1. Al5Cu6Nb in Cmmm, #65: HSE theoretical band-gap energy 0.0 eV
2. SrB2S4 in Cccm: PET-MAD-S 1.6 (machine-learned potential) lowest optical phonon frequency at Γ (imaginary shown as negative) 81.18 cm-1
3. Cu2Ag2Co3 in I4mm, #107: EAM (force field) single-crystal elastic constant C44 65.45 GPa, ν_H 0.357, polycrystalline longitudinal elastic wave velocity v_l 4.523 km s⁻¹, polycrystalline shear wave velocity 2.133 km s⁻¹, Debye characteristic temperature from elastic data 301.3 K
4. AlCd2AgSe4 in Cm, #8, uniaxially strained by -3% along [100]: PET-OMat-S (machine-learned potential) energy relative to the unstrained structure 3.271 meV/atom, uniaxial stress σ (positive in tension) -1.205 GPa
5. TiAu2 in I4/mmm, +1.2% shear strain between [100] and [001]: TM total magnetic moment per atom 0.1 Bohr magnetons per atom
6. TlAsP2Se6 in P2_1, #4: GGA-PBEsol ΔE_f -0.1 eV per atom
7. Cd4HfSc3 in P4/mmm, #123: r²SCAN average volume per atom 22 Å³/atom
8. ThNaKCl6 in Cm, #8: MGGAC harmonic average of the effective mass of holes over crystal directions 4.180 mₑ
9. Ag3BrI2 in Imm2, #44: LDA harmonic average of the effective mass of holes over crystal directions 0.409 mₑ, G_H 4.16 GPa, Young's modulus (Voigt–Reuss–Hill average) 12.08 GPa, ν_H 0.452, polycrystalline longitudinal elastic wave velocity v_l 2.836 km s⁻¹
10. LaIr2Ga2 in I4/mmm: SevenNet-l3i5 (machine-learned potential) ΔE_f -0.7 eV per atom
11. VCsN2 in Fd-3m, #227, uniaxially strained by -1% along [110]: GGA-PBEsol energy relative to the unstrained structure 0.738 meV/atom, uniaxial stress σ (positive in tension) -1.253 GPa
12. BiSc5SiSe3S2 in Cm, #8: PET-OMat-S (machine-learned potential) (remark: without LO-TO splitting) highest optical phonon frequency at Γ 450 cm-1
13. IrCsF6 in R-3m, #166: SCAN total magnetic moment per atom 0.2 Bohr magnetons per atom
14. Hf2VS6 in R-3, +3% biaxial strain in the (0001) plane, other dimensions held: r²SCAN+D3(BJ) total magnetic moment per atom 0.1 Bohr magnetons per atom
15. Hf3Si5C8 in P3m1, #156: r²SCAN average electron effective mass 0.96 mₑ
16. ZrNiAuSi2 in I-4m2: HSE lowest optical phonon frequency at Γ (imaginary shown as negative) 54.32 cm-1
17. Sr2Mn4PbSi3 in Amm2: HSE total magnetic moment per atom 1.5 Bohr magnetons per atom
18. ZnCu2GeS2Se2 in Fmm2, #42: SOGGA11 average volume per atom 20 Å³/atom
19. Zn3Se2Te in I-4m2, +3% uniaxial strain along [100]: PET-MAD-S 1.6 (machine-learned potential) average volume per atom 25 Å³/atom
20. Sn2Pd9Hf in P4/mmm, #123: PET-MAD-S 1.6 (machine-learned potential) ΔE_f -0.6 eV per atom
21. Al5CoIr4 in P4/mmm, #123, biaxially strained by -1.2% in the (001) plane: GGA-PBEsol total magnetic moment per atom 0.0 Bohr magnetons per atom
22. Hf5Te4 in I4/m: r²SCAN lattice parameter along the a axis 10.70 Å, c-axis length 3.787 Å, D_calc 10.74 g/cc, mean nearest-neighbour distance 2.923 Å, minimum distance from Hf to its nearest neighbors 2.902 Å, longest Hf bond length in the first coordination shell 3.787 Å
23. Ta2YLaO8 in P2, #3, +2.4% shear deformation between [010] and [001]: r²SCAN theoretical band-gap energy 4.5 eV
24. C7H3ClN2O2 in P-1, #2, uniaxially strained by +0.8% along [010]: r²SCAN+D3(BJ) energy relative to the unstrained structure 0.001 meV/atom, uniaxial stress σ (positive in tension) 0.012 GPa
25. Y2SrH8 in P4/mmm, #123: GGA-PBEsol B_0 42 GPa
26. 2H-NiBaO3, (11-20) biaxial strain, ε_∥ = +2%, ε_⊥ = 0: HSE theoretical band-gap energy 3.2 eV
27. HgCrO2 in R-3m, #166, udud magnetic order: LDA electronic density of states near the Fermi level (within about 0.4 eV) 0.682 states/eV per atom, max. atomic spin moment m_s 2.092 μ_B, relative energy (ferromagnetic start = 0) 64.38 meV per Cr atom
28. Zr2LaCd3 in P4/mmm, #123: r²SCAN average volume per atom 23 Å³/atom
29. LuLiO2 in I4_1/amd, #141: r²SCAN harmonic average of the effective mass of holes over crystal directions 0.942 mₑ
30. ScLaO3 in P2/c, #13: r²SCAN (remark: doubtful: it includes the strain energy of another functional's geometry) ΔE_f -3.7 eV per atom
31. Ir9Co2Rh in P4/mmm, #123: MACE-MPA-0 (machine-learned potential) lowest optical phonon frequency at Γ (imaginary shown as negative) 81.64 cm-1
32. Nb2S5 in C2/m, #12: GGA-PBEsol D_calc 3.564 g/cc, mean nearest-neighbour distance 2.320 Å, lattice parameter along the a axis 33.63 Å, b-axis length 4.633 Å, c-axis length 20.41 Å, angle between the a and c axes of the conventional cell 125.8 °